First-principles data

[rVV10] Sn2PtS4Se2 (No. 8), 2D sheet, 2 layers thick (remark: doubtful): ionization potential = 6.2 eV
[HISS] Li2HfCl6 (R-3), sheet, 1 layer: computed smallest direct gap = 6.481 eV